DFT results

two-atom system of uncharged Fe and Sn in free space, lowest state found, impact parameter b = 0, vs. E_cm by scalar-relativistic CCSD(T) (remark: not checked against measurements; less sure, as one determinant describes the pair poorly) => closest-approach distance at 1 eV 1.954 Å, closest-approach distance at 3 eV 1.836 Å, closest-approach distance at 10 eV 1.628 Å, closest-approach distance at 30 eV 1.384 Å, closest-approach distance at 100 eV 1.108 Å, closest-approach distance at 300 eV 0.853 Å
two-atom system of uncharged Be and Si in free space, lowest state found, impact parameter b = 0, vs. E_cm by scalar-relativistic MP2 (remark: not checked against measurements) => closest-approach distance at 1000 eV 0.2403 Å, closest-approach distance at 3000 eV 0.1273 Å